the reaction RuH(PF3)* → RuH* + PF3* on Ru(0001) by rev-vdW-DF2 (remark: the barrier may be far too high, as the path may not begin at the reactant's lowest pose; the path may not begin at the reactant's pose; the saddle is mainly another motion than the bond's breaking) => transition-state Ru–F bond length for the bond being broken 2.27 Å, ν$_{imag}$ of the transition state (magnitude, slab frozen) 38 cm^-1, net QTAIM charge on the adsorbate in the transition state -0.18 e, zero-point energy contribution to the forward activation barrier -0.01 eV